Calculations on Cd substituting for Zn at a mixed (a+c) threading dislocation in ZnO (zinc(II) oxide) (P63mc) (1/3⟨11-23⟩(1-100) slip system, dislocation line along [0001], lowest-energy core configuration found, 1 defect per 10.4 Å of dislocation length) with r²SCAN yield a Cd nearest-neighbour distance at the dislocation core (q = 0) of 2.19 Å, a Löwdin atomic charge of Cd at the dislocation core (defect charge state 0) of 1.42 e, a lowest-energy site to core center distance (q = 0) of 4.9 Å and a ΔV/V (Voronoi) of its most favorable site in the clean core (q = 0) of 7.2 %.
Calculations on cadmium on the gallium sublattice at a threading screw dislocation with b = [0001] in GaN (gallium(III) nitride) (P63mc) (b = [0001], line direction [0001], lowest-energy core found, one defect every 10.4 Å along the line) with r²SCAN yield a Cd nearest-neighbour distance at the dislocation core (q = 0) of 2.20 Å, a Löwdin atomic charge of Cd at the dislocation core (defect charge state 0) of 1.55 e, a lowest-energy site to core center distance (q = 0) of 2.6 Å and a ΔV/V (Voronoi) of its most favorable site in the clean core (q = 0) of 2.4 %.